## MgCd₂Se₂Te [P3m1, #156], neutral Se_Te, 24-atom supercell
r2SCAN results
average nearest-neighbor outward relaxation at the defect site: -0.124 Å
maximum atomic displacement in the host lattice: 0.167 Å

## Mg2Cd3S5 [R3m], neutral S vacancy (site 5 of 5), 30-atom cell
r2SCAN results
average nearest-neighbor outward relaxation at the defect site: -0.224 Å
maximum atomic displacement in the host lattice: 0.782 Å

## Ba₂Al [I4/mmm, #139], neutral V_Al, 27-atom supercell
r2SCAN results
average nearest-neighbor outward relaxation at the defect site: 0.022 Å
maximum atomic displacement in the host lattice: 0.069 Å

## InAlAsSb [P3m1], neutral In-on-As antisite (next to 1 Al and 3 In), 32-atom cell
r2SCAN results
average nearest-neighbor outward relaxation at the defect site: 0.107 Å
maximum atomic displacement in the host lattice: 0.208 Å

## V₅Co [Cmmm, #65], neutral Vac_V (next to 4 Co and 4 V), 36-atom supercell
r2SCAN results
average nearest-neighbor outward relaxation at the defect site: 0.014 Å
maximum atomic displacement in the host lattice: 0.097 Å

## Ag3Cu2Al [P3m1], neutral Cu vacancy (site 1 of 2), 24-atom cell
r2SCAN results
average nearest-neighbor outward relaxation at the defect site: -0.044 Å
maximum atomic displacement in the host lattice: 0.131 Å

## MgNbPd₆ [P4/mmm, #123], neutral V_Pd (next to 4 Mg and 8 Pd), 32-atom supercell
r2SCAN results
average nearest-neighbor outward relaxation at the defect site: -0.015 Å
maximum atomic displacement in the host lattice: 0.038 Å

## Hf₆VC₇ [C2/m, #12], neutral Vac_Hf (site 3 of 3), 42-atom supercell
r2SCAN results
average nearest-neighbor outward relaxation at the defect site: 0.117 Å
maximum atomic displacement in the host lattice: 0.143 Å

## Sc8SiAs3Te4 [R-3m], neutral As vacancy, 32-atom cell
r2SCAN results
average nearest-neighbor outward relaxation at the defect site: 0.041 Å
maximum atomic displacement in the host lattice: 0.061 Å

## Mg₂Pb₅S₅Se₂ [Cm, #8], neutral Se_S (site 4 of 5), 42-atom supercell
HSE06 results
average nearest-neighbor outward relaxation at the defect site: 0.058 Å
maximum atomic displacement in the host lattice: 0.059 Å

## CaRhAl₁₁ [P1̄, #2], neutral V_Al (next to 8 Al and 2 Rh), 26-atom supercell
r2SCAN results
average nearest-neighbor outward relaxation at the defect site: -0.076 Å
maximum atomic displacement in the host lattice: 0.194 Å

## CuSbSe [Pnma, #62], neutral V_Sb, 24-atom supercell
r2SCAN results
average nearest-neighbor outward relaxation at the defect site: -0.108 Å
maximum atomic displacement in the host lattice: 0.377 Å

## ordered LaGa₀.₈Al₀.₂ [P4/mmm, #123], neutral V_Al, 40-atom supercell
r2SCAN results
average nearest-neighbor outward relaxation at the defect site: -0.071 Å
maximum atomic displacement in the host lattice: 0.113 Å

## Ga₅AlSb₆ [Pm, #6], neutral Al_Ga (site 4 of 5), 24-atom supercell
r2SCAN results
average nearest-neighbor outward relaxation at the defect site: 0.009 Å
maximum atomic displacement in the host lattice: 0.011 Å

## TaNb₂MoCo₈ [Cm, #8], neutral V_Co (site 1 of 4), 36-atom supercell
r2SCAN results
average nearest-neighbor outward relaxation at the defect site: -0.033 Å
maximum atomic displacement in the host lattice: 0.093 Å

## In₂Al₄PSb₅ [P1, #1], neutral In_Sb (site 3 of 5), 24-atom supercell
PBEsol results
average nearest-neighbor outward relaxation at the defect site: 0.013 Å
maximum atomic displacement in the host lattice: 0.156 Å

## Sc₅N₄ [R3̄m, #166], neutral V_N (site 1 of 2), 36-atom supercell
r2SCAN results
average nearest-neighbor outward relaxation at the defect site: 0.066 Å
maximum atomic displacement in the host lattice: 0.084 Å

## P2S7 [P-1], neutral P vacancy (site 1 of 2), 36-atom cell
HSE06+D3 results
average nearest-neighbor outward relaxation at the defect site: -0.368 Å
maximum atomic displacement in the host lattice: 1.806 Å

## CoNi₇ [P6̄m2, #187], neutral Co_Ni (site 3 of 3), 24-atom supercell
r2SCAN results
average nearest-neighbor outward relaxation at the defect site: -0.006 Å
maximum atomic displacement in the host lattice: 0.019 Å

## Mg₃Y₃Cu₂Ga [P31m, #157], neutral Ga_Mg, 27-atom supercell
r2SCAN results
average nearest-neighbor outward relaxation at the defect site: -0.040 Å
maximum atomic displacement in the host lattice: 0.107 Å

## AgCu19 [P-1], neutral Cu vacancy (site 3 of 10), 40-atom cell
r2SCAN results
average nearest-neighbor outward relaxation at the defect site: -0.028 Å
maximum atomic displacement in the host lattice: 0.061 Å

## Ba₂AgZn₃In₄ [P4̄m2, #115], neutral Ba_In (site 2 of 3), 30-atom supercell
r2SCAN results
average nearest-neighbor outward relaxation at the defect site: 0.324 Å
maximum atomic displacement in the host lattice: 0.354 Å

## HfTi₂GeO₈ [Pm, #6], neutral Hf_Ti (site 1 of 2), 24-atom supercell
r2SCAN results
average nearest-neighbor outward relaxation at the defect site: 0.087 Å
maximum atomic displacement in the host lattice: 0.336 Å

## Ga₅AlP₅Sb [Pmm2, #25], neutral Ga_P (site 2 of 5), 24-atom supercell
r2SCAN results
average nearest-neighbor outward relaxation at the defect site: 0.066 Å
maximum atomic displacement in the host lattice: 0.072 Å